Compound	Case	Method	Remark	Lowest-energy charge state with the Fermi level at the Si$_{0.75}$Ge$_{0.25}$ valence band edge [e]	Most stable defect charge when the Fermi energy is at the bottom of the Si$_{0.75}$Ge$_{0.25}$ conduction band [e]
V_O+H near the SiO$_2$/Si$_{0.75}$Ge$_{0.25}$(001) interface, with the Si$_{0.75}$Ge$_{0.25}$ strained to Si	within non-crystalline SiO$_2$, 0.4 Å from interface no. 1	DFT-HSE06	one site in one model; shallow levels aren't counted; its depth differs with its charge	1	0.00